reaction Hacac* → acac* + H* on Al-terminated RuAl(100), Hacac: acetylacetone (enol), acac: acetylacetonate by harmonic transition-state theory on optB88-vdW//rev-vdW-DF2 (remark: the same calculation in rev-vdW-DF2 missed its lab check on barriers) → log10 kf(200 °C) in s⁻¹ 1.7, log10 kf(300 °C) in s⁻¹ 3.7, log10 kf(400 °C) in s⁻¹ 5.1, log10 of the reverse rate constant in s⁻¹ at 300 °C, per site at unit coverages 0.4, log10 of the reaction probability per gas-surface collision at 300 °C 0.0
reaction Ni(CH2CHCH2)(Cp)* → Ni(CH2CHCH2)* + (Cp)* on Al/Ni-terminated NiAl(110) precovered with 2.1 CH2CHCH2 per nm², simulation cell of 0.94 nm² in the surface plane by harmonic transition-state theory on rev-vdW-DF2 (remark: this method missed its lab check on clean surfaces' barriers; a lower path may have been missed; DFT didn't follow the whole path; may be too fast, as any rise to the separated fragments isn't counted) → log10 kf(200 °C) in s⁻¹ 2.4, log10 kf(300 °C) in s⁻¹ 4.4, log10 kf(400 °C) in s⁻¹ 5.8, log10 of the reactive sticking probability at 300 °C, assuming no blocking by the layer -7.1
the reaction cyclo[CCHCH(O)CHCH]* → cyclo[CCCH(O)CHCH]* + H* on Mo(321) by harmonic transition-state theory on r²SCAN+rVV10//rev-vdW-DF2 (remark: the same calculation in rev-vdW-DF2 missed its lab check on barriers) → log10 kf(200 °C) in s⁻¹ 11.3, log10 kf(300 °C) in s⁻¹ 11.7, log10 kf(400 °C) in s⁻¹ 12.0, log10 of the reverse rate constant in s⁻¹ at 300 °C, per site at unit coverages 2.4
PH3* dissociation to PH2* + H* on Si-terminated PtSi(011) (cell axes ordered b < a < c) by harmonic transition-state theory on r²SCAN+rVV10//rev-vdW-DF2 (remark: the same calculation in rev-vdW-DF2 missed its lab check on barriers) → log10 kf(200 °C) in s⁻¹ 9.6, log10 kf(300 °C) in s⁻¹ 10.1, log10 kf(400 °C) in s⁻¹ 10.5, log10 of the reverse rate constant in s⁻¹ at 300 °C, per site at unit coverages 1.0, log10 of the reaction probability per gas-surface collision at 300 °C 0.0
the reaction HCOOH* → CHOH* + O* on Ru(0001) by harmonic transition-state theory on optB88-vdW//rev-vdW-DF2 (remark: the same calculation in rev-vdW-DF2 missed its lab check on barriers) → log10 kf(200 °C) in s⁻¹ 5.6, log10 kf(300 °C) in s⁻¹ 6.7, log10 kf(400 °C) in s⁻¹ 7.5, log10 of the reverse rate constant in s⁻¹ at 300 °C, per site at unit coverages 2.6, log10 of the reaction probability per gas-surface collision at 300 °C -2.5
decomposition step of surface-bound cyclic C(CH3)CH2CH2CH2CH to cyclic C(CH3)CH2CH2CHCH plus adsorbed H on Ir(211) by harmonic transition-state theory on RPBE//rev-vdW-DF2 → log10 kf(200 °C) in s⁻¹ 10.6, log10 kf(300 °C) in s⁻¹ 11.0, log10 kf(400 °C) in s⁻¹ 11.4, log10 of the reverse rate constant in s⁻¹ at 300 °C, per site at unit coverages 4.5, log10 of the reaction probability per gas-surface collision at 300 °C -0.1
CH2C* dissociation to CHC* + H* on Si-terminated IrSi(011) (cell axes ordered b < a < c) by harmonic transition-state theory on optB88-vdW//rev-vdW-DF2 (remark: the same calculation in rev-vdW-DF2 missed its lab check on barriers) → log10 kf(200 °C) in s⁻¹ 1.5, log10 kf(300 °C) in s⁻¹ 3.5, log10 kf(400 °C) in s⁻¹ 5.0, log10 of the reverse rate constant in s⁻¹ at 300 °C, per site at unit coverages 7.2
the reaction TaF3* → TaF2* + F* on Al-terminated Al3Ta(110) by harmonic transition-state theory on RPBE//rev-vdW-DF2 → log10 kf(200 °C) in s⁻¹ 10.2, log10 kf(300 °C) in s⁻¹ 10.7, log10 kf(400 °C) in s⁻¹ 11.1, log10 of the reverse rate constant in s⁻¹ at 300 °C, per site at unit coverages 9.6, log10 of the reaction probability per gas-surface collision at 300 °C 0.0
dissociation of adsorbed B2 into 2 B adatoms on the Al-terminated Al3Ti(110) surface by harmonic transition-state theory on rev-vdW-DF2 (remark: this method missed its lab check on barriers; the saddle has no imaginary mode on a rigid slab; a lower path, on which other bonds change too, may exist) → log10 kf(200 °C) in s⁻¹ -10.3, log10 kf(300 °C) in s⁻¹ -6.1, log10 kf(400 °C) in s⁻¹ -3.2
formation of adsorbed cyclopentadiene and H* from cyclo[CH2CH2CHCHCH]* on Cu(111) by harmonic transition-state theory on rev-vdW-DF2 (remark: this method missed its lab check on barriers) → log10 kf(200 °C) in s⁻¹ 8.2, log10 kf(300 °C) in s⁻¹ 9.1, log10 kf(400 °C) in s⁻¹ 9.7, log10 of the reverse rate constant in s⁻¹ at 300 °C, per site at unit coverages 8.9
the reaction Al(CH3CH(CH2)CH3)3I* → Al(CH3CH(CH2)CH3)2I* + CH3CH(CH2)CH3* on Al-terminated θ-CuAl2(001) by harmonic transition-state theory on rev-vdW-DF2 (remark: this method missed its lab check on barriers; only an estimate, as no saddle converged) → log10 kf(200 °C) in s⁻¹ 9.1, log10 kf(300 °C) in s⁻¹ 9.8, log10 kf(400 °C) in s⁻¹ 10.3, log10 of the reverse rate constant in s⁻¹ at 300 °C, per site at unit coverages 4.9
Al(C2H5)2F_ad → Al(C2H5)2_ad + F_ad on Al-terminated γ-TiAl (110) by harmonic transition-state theory on r²SCAN+rVV10//rev-vdW-DF2 (remark: the same calculation in rev-vdW-DF2 missed its lab check on barriers; the slab's lower magnetic state isn't used; a reactant or product has no intact minimum) → log10 kf(200 °C) in s⁻¹ 6.8, log10 kf(300 °C) in s⁻¹ 7.9, log10 kf(400 °C) in s⁻¹ 8.7, log10 of the reaction probability per gas-surface collision at 300 °C 0.0
SiH3CH3* → CH3* + SiH3* on Ru/Si-terminated RuSi(110) with the CsCl structure by harmonic transition-state theory on rev-vdW-DF2 (remark: this method missed its lab check on barriers; it probably has a faster way to split) → log10 kf(200 °C) in s⁻¹ -1.9, log10 kf(300 °C) in s⁻¹ 0.6, log10 kf(400 °C) in s⁻¹ 2.4, log10 of the reverse rate constant in s⁻¹ at 300 °C, per site at unit coverages 6.1, log10 of the reaction probability per gas-surface collision at 300 °C -1.5
conversion of Al(N(CH3)2)(acac)* to Al(acac)* plus N(CH3)2* on an IrAl(110) slab with a mixed Al/Ir top layer, acac: acetylacetonate by harmonic transition-state theory on r²SCAN+rVV10//rev-vdW-DF2 (remark: the same calculation in rev-vdW-DF2 missed its lab check on barriers) → log10 kf(200 °C) in s⁻¹ 0.7, log10 kf(300 °C) in s⁻¹ 2.7, log10 kf(400 °C) in s⁻¹ 4.2, log10 of the reverse rate constant in s⁻¹ at 300 °C, per site at unit coverages 6.2
CH3CH2CH* decomposition to CH3CH2C* + H* on the Si termination of C49-TiSi2(021) in the a < c < b cell setting by harmonic transition-state theory on rev-vdW-DF2 (remark: this method missed its lab check on barriers) → log10 kf(200 °C) in s⁻¹ 7.4, log10 kf(300 °C) in s⁻¹ 8.4, log10 kf(400 °C) in s⁻¹ 9.1, log10 of the reverse rate constant in s⁻¹ at 300 °C, per site at unit coverages 4.7
H atom transfer from adsorbed CH2CHNCH2 to the Si-terminated NiSi2(111) surface, leaving CH2CNCH2* by harmonic transition-state theory on rev-vdW-DF2 (remark: this method missed its lab check on barriers) → log10 kf(200 °C) in s⁻¹ 0.1, log10 kf(300 °C) in s⁻¹ 2.5, log10 kf(400 °C) in s⁻¹ 4.1, log10 of the reverse rate constant in s⁻¹ at 300 °C, per site at unit coverages 6.9, log10 of the reaction probability per gas-surface collision at 300 °C -0.2
the reaction Al(N(CH3)2)3Br* → Al(N(CH3)2)2Br* + N(CH3)2* on Al/Sc-terminated Al3Sc(111) by harmonic transition-state theory on optB88-vdW//rev-vdW-DF2 (remark: the same calculation in rev-vdW-DF2 missed its lab check on barriers) → log10 kf(200 °C) in s⁻¹ 6.4, log10 kf(300 °C) in s⁻¹ 7.7, log10 kf(400 °C) in s⁻¹ 8.6, log10 of the reverse rate constant in s⁻¹ at 300 °C, per site at unit coverages 5.7
the reaction SiCl3* → SiCl2* + Cl* on Ni/Si-terminated NiSi(010) (axes b < a < c) by harmonic transition-state theory on RPBE//rev-vdW-DF2 → log10 kf(200 °C) in s⁻¹ 8.8, log10 kf(300 °C) in s⁻¹ 9.4, log10 kf(400 °C) in s⁻¹ 9.8, log10 of the reverse rate constant in s⁻¹ at 300 °C, per site at unit coverages 3.5
the reaction CH2CHCH2O* → CH2CHCH2* + O* on Rh(111) by harmonic transition-state theory on r²SCAN+rVV10//rev-vdW-DF2 (remark: the same calculation in rev-vdW-DF2 missed its lab check on barriers; the slab's lower magnetic state isn't used) → log10 kf(200 °C) in s⁻¹ 5.1, log10 kf(300 °C) in s⁻¹ 6.6, log10 kf(400 °C) in s⁻¹ 7.6, log10 of the reverse rate constant in s⁻¹ at 300 °C, per site at unit coverages -1.0
dissociation of adsorbed CNH2 into adsorbed CNH and H on the Al/Co-terminated CoAl(110) surface by harmonic transition-state theory on RPBE//rev-vdW-DF2 → log10 kf(200 °C) in s⁻¹ -1.6, log10 kf(300 °C) in s⁻¹ 0.9, log10 kf(400 °C) in s⁻¹ 2.7, log10 of the reverse rate constant in s⁻¹ at 300 °C, per site at unit coverages 0.5
decomposition of surface-bound CCHCHCHC to surface-bound CCHCCHC and hydrogen adatom on Ni(111) by harmonic transition-state theory on r²SCAN+rVV10//rev-vdW-DF2 (remark: the same calculation in rev-vdW-DF2 missed its lab check on barriers) → log10 kf(200 °C) in s⁻¹ 2.5, log10 kf(300 °C) in s⁻¹ 4.3, log10 kf(400 °C) in s⁻¹ 5.6, log10 of the reverse rate constant in s⁻¹ at 300 °C, per site at unit coverages 8.4
H atom transfer from adsorbed CH2CHCHC to the Si-terminated CoSi2(111) surface, leaving CHCHCHC* by harmonic transition-state theory on RPBE//rev-vdW-DF2 → log10 kf(200 °C) in s⁻¹ 7.3, log10 kf(300 °C) in s⁻¹ 8.3, log10 kf(400 °C) in s⁻¹ 9.0, log10 of the reverse rate constant in s⁻¹ at 300 °C, per site at unit coverages 7.7
H-loss step SiH2CH3* → SiHCH3* + H* on the ScSi(010) slab (Sc/Si-terminated, bulk cell edges c < a < b) by harmonic transition-state theory on r²SCAN+rVV10//rev-vdW-DF2 (remark: the same calculation in rev-vdW-DF2 missed its lab check on barriers; the program warned about an electronic state) → log10 kf(200 °C) in s⁻¹ 9.8, log10 kf(300 °C) in s⁻¹ 10.3, log10 kf(400 °C) in s⁻¹ 10.6, log10 of the reverse rate constant in s⁻¹ at 300 °C, per site at unit coverages 9.2
surface step MoO(OH)Br2* + H* ⟶ MoOBr2* + H2O* on tetragonal MoSi2(112) terminated by Si by harmonic transition-state theory on r²SCAN+rVV10//rev-vdW-DF2 (remark: the same calculation in rev-vdW-DF2 missed its lab check on barriers; the surface itself rearranges; only an estimate, as no saddle converged; further bonds break past the saddle) → log10 of the forward reaction rate per site in s⁻¹ at unit coverages and 200 °C 3.7, log10 of the forward reaction rate per site in s⁻¹ at unit coverages and 300 °C 5.5, log10 of the forward reaction rate per site in s⁻¹ at unit coverages and 400 °C 6.7, log10 of the reverse rate constant in s⁻¹ at 300 °C, per site at unit coverages 11.3